formula  symmetry  case  theory  remark  result
β-trisilicon tetranitride  -  carbon substitutional on silicon next to a carbon substitutional on nitrogen (CSi–CN), charge state +2, total spin 1/2, N site with CN = 3 (avg. N–Si 1.73 Å), point group ≈ Cs  r2SCAN on HSE06 geometries  -  spin population summed over all C atoms 0.76 electrons; spin population summed over all N atoms 0.19 electrons; spin population summed over all Si atoms 0.05 electrons
4H-carborundum  P6₃mc, hexagonal  missing silicon atom next to a nitrogen substitutional on carbon (VSi–NC), 4H structure, spin-1 center with net charge -1, h site of the C sublattice and k site of the Si sublattice, roughly Cs symmetry  PBEsol on HSE06 geometries  -  spin population summed over all C atoms 1.82 electrons; spin population summed over all N atoms 0.00 electrons; spin population summed over all Si atoms 0.17 electrons
α-quartz SiO2  P3221  C on O's site, charge +1, spin 1/2, about C1 symmetry  DD-PBE0 on HSE06 geometries  this charge is never the stable one  spin population summed over all C atoms 0.75 electrons; spin population summed over all O atoms 0.20 electrons; spin population summed over all Si atoms 0.05 electrons
c-elemental silicon  -  carbon in an interstitial position next to carbon in an interstitial position (Cᵢ–Cᵢ), q = -1, S = 1/2, approximate Cs symmetry  HSE  -  spin population summed over all C atoms 0.60 electrons; spin population summed over all Si atoms 0.40 electrons
C  Fd-3m  Mg on C's site, charge -1, spin 1/2, about C3v symmetry  PBEsol on HSE06 geometries  not a gapped ground state in this method  spin population summed over all C atoms 0.93 electrons; spin population summed over all Mg atoms 0.07 electrons
monoclinic HfO2  P21/c  C on O's site next to Si on Hf's site, charge +3, spin 1/2, on the O site with 3 Hf at a mean 2.08 Å, about C1 symmetry  PBEsol on HSE06 geometries  -  spin population summed over all C atoms 0.50 electrons; spin population summed over all Hf atoms 0.14 electrons; spin population summed over all O atoms 0.33 electrons; spin population summed over all Si atoms 0.03 electrons